| Crystal | Symmetry | Theory | Result |
|---|---|---|---|
| Sr2MnRh2 | Immm | DFT (r2SCAN) | abs(CQ) for Mn 66.2 MHz; highest Mn NQR frequency 18.7 MHz; Vzz(Rh) -8.97 ×10²¹ V/m²; asymmetry parameter of the electric field gradient at Rh 0.22 |
| cubic Li3Cu4F12 | Im-3 | DFT (r2SCAN) | abs(CQ) for Cu 3.21 MHz; highest Cu NQR frequency 1.61 MHz; Vzz(F) 12.5 ×10²¹ V/m²; asymmetry parameter of the electric field gradient at F 0.41 |